Computed values

* Sm₃Lu (No. 194): r2SCAN meta-GGA atomic volume 33.3 A^3/atom
* AgIn₂Te₃I (No. 8): r²SCAN+rVV10 atomic volume 36.1 A^3/atom
* Ti4CrC4 (I4/m), u: 6.9, j: 0.3, double counting: fixed, bands: pbesol, kelvin: 600: PBEsol+DMFT at 600 K with U = 6.9 eV, J = 0.3 eV and a fixed double counting minimum of the magnetic-ion character at the VBM and at the CBM (DMFT, 0 if gapless or if the gap is set by a wide band) 0.00 %
* α-MnB₂O₄: r²SCAN+U bulk modulus 176 GPa